## Zr₂HfN₃ (I4/mmm), +0.8% uniaxial strain along [001]
SevenNet-0 (machine-learned potential) results
energy relative to the unstrained cell: 0.854 meV/atom
uniaxial stress, positive in tension: 2.798 GPa

## YNaRb₂F₆ (Fm-3m), on the lattice of Cs2NaYF6
DFT-PBE results
Poisson's ratio (Hill average): 0.240
longitudinal speed of sound in a polycrystal: 3.547 km/s
transverse speed of sound in a polycrystal: 2.075 km/s
elastic Debye temperature: 255.0 K

## RhCuAl2 (P2/m), on the lattice of NiCuAl2
revPBE results
calculated band gap: 0.00 eV

## Ga₁₀Fe₂HfSr (Pmmm)
DFT-PBE results
volume: 17.7 Å³/atom